First-principles data

formula; symmetry; system; theory; remark; result
Sr2Bi2O2Se3; No. 12; at 6 GPa; HSE; -; "longest distance from Sr to its first shell of neighbours 2.448 Å; change in volume -10.44 %"
Pt5Ni3; No. 123; ferromagnetic order; vdW-DF2; -; "density of states within about 0.4 eV of the Fermi level 1.440 states/eV per atom; spin polarisation near the Fermi level -24.53 %; largest spin moment on one atom 0.694 μB"
HfZrCuAuSn4; No. 25; -; r²SCAN; -; density of states within about 0.2 eV of the Fermi level 0.457 states/eV per atom
SrCu3Si4O12; No. 204; -; r²SCAN; -; net magnetic moment 0.15 μB per atom
MnFe4Pt3Pd4; Pmmm; -; WC; not the ground state; net magnetic moment 1.52 μB per atom
TiCoNi2; No. 123; at the lattice parameters of TiNi2Pd; SevenNet-0 (machine-learned potential); doubtful: it relaxed to a cell whose proportions differ from the given one's by over 8%; bulk modulus 141 GPa
Ca3RuO6; No. 12; -; MACE-MPA-0 (machine-learned potential); -; lowest optical phonon at the zone centre (negative if imaginary) 69.20 cm⁻¹
Nb2W3; No. 166; -; GGA-PBEsol; -; volume 16.3 Å³ per atom
AgAuS; No. 15; -; r2SCAN50; doubtful: it includes the strain energy of another functional's geometry; energy relative to the P21/m order 11.74 meV/atom
RhCu2Al4; No. 12; -; LDA; -; volume 13.4 Å³ per atom
C2H4Sb4; No. 9; -; evGW0@r2SCAN; -; computed smallest direct gap 2.360 eV
MgMn2GeO6; No. 146; -; MACE-MPA-0 (machine-learned potential); "not the ground state; without LO-TO splitting"; highest zone-center phonon frequency 583 cm⁻¹
BaSrSnO4; No. 63; -; HSE; -; computed band gap 4.47 eV
V3In; No. 123; at the lattice parameters of Nb3In; MACE-MPA-0 (machine-learned potential); -; bulk modulus 13 GPa
Mg4MnCd3S4Te4; No. 8; uniaxial strain ε = +4.5% along [010]; TASK; -; net magnetic moment 0.31 μB per atom
Zr2B3; Cmcm; -; HSE; -; elastic Debye temperature 829.1 K
CoSe; P42/mmc; -; GGA-PBEsol; -; "density of states within about 0.2 eV of the Fermi level 0.867 states/eV per atom; mean Fermi velocity 2.798 10⁵ m/s"
BeAs2; C2/c; at 8 GPa; r²SCAN; -; hole mass (harmonic mean over directions) 0.191 m_e
RuRh4Ni5; No. 156; -; AM05; -; "density of states within about 0.2 eV of the Fermi level 1.689 states/eV per atom; spin polarisation near the Fermi level -34.49 %; largest spin moment on one atom 0.747 μB"
Ni5AgCu4Bi2; Cm; -; GGA-PBEsol; -; "lattice constant a 14.28 Å; lattice constant b 4.318 Å; lattice constant c 5.728 Å; density 11.01 g/cm³; mean distance to the nearest neighbour 2.531 Å; β of the conventional cell 113.5 °"
Rb2KNaCu2As2; No. 6; -; GGA-PBEsol; -; volume 27.5 Å³ per atom
K5AgO2Se; P4/mmm; -; r²SCAN; -; volume 28.3 Å³ per atom
Cu2SnSiH12; P-1; -; r²SCAN; -; formation energy 0.31 eV per atom
ZrRuFePb; F-43m; -; r²SCAN; -; "density 11.42 g/cm³; mean distance to the nearest neighbour 2.780 Å; lattice constant a 6.421 Å; mean distance from the Pb site to its 8 nearest neighbours 2.780 Å"
RuCu2O2F4; No. 12; at the lattice parameters of RuAg2O2F4; r²SCAN; -; median energy of the optical transitions 1.186 eV
Sr4CoAg3; R-3m; -; PBEsol+SOC; not the ground state; net magnetic moment 0.09 μB per atom
monoclinic silver carbonate; -; uniaxial strain ε = -1% along [001]; HSE; -; computed smallest direct gap 2.817 eV
NaSrPbNbO6; No. 216; -; MACE-MPA-0 (machine-learned potential); without LO-TO splitting; highest zone-center phonon frequency 771 cm⁻¹
Zn2Hg2SSe3; No. 160; at the lattice parameters of Cd2Hg2SSe3; BEEF-vdW; -; computed band gap 0.00 eV
As4SnS8; No. 216; at 4.5 GPa; PET-OMAD-S (machine-learned potential); -; volume 21.2 Å³ per atom
Ca2Al3Ga5; C222; -; optPBE-vdW; -; volume 20.5 Å³ per atom
C54 RuAl2; -; [010] axis strained by +3.6%, remaining dimensions unchanged; r²SCAN; -; "energy relative to the unstrained cell 17.31 meV/atom; uniaxial stress, positive in tension 10.61 GPa"